DFT results

compound	space group	case	theory	remark	result
adsorbate-free Cu(111)	-	surface Cu atom (bonded to 9 Cu, and to I of the adsorbate; level with the adsorbate-free surface's top heavy atom; one of 3 alike) beside reacted HI (split into I (on Cu) and H (on Cu)), surface coverage 1.14 nm⁻²	r2SCAN on r2SCAN+rVV10 geometries	other products may be lower	net Bader charge of the copper atom in the ground state 0.06 e; Bader charge on core-ionised Cu, counting the hole's positive charge 0.56 e
zinc selenide	F-43m, #216	substitutional Cu on the Zn site at the (111) intrinsic stacking fault, charge state -1	r2SCAN	-	Bader charge of Cu at the site nearest the fault plane 0.42 e; shortest interatomic distance from Cu at the site adjacent to the fault plane (closest site) 2.409 Å; Bader charge on Cu in the bulk-like region far from the fault 0.41 e; shortest bond length of Cu in the bulk-like region away from the fault 2.409 Å